Computed values

| Compound | Symmetry | Method | Remark | Highest zone-center phonon [cm-1] |
|---|---|---|---|---|
| Pd4Au3Al | I4/mmm | PET-OMat-S (machine-learned potential) | without LO-TO splitting | 213 |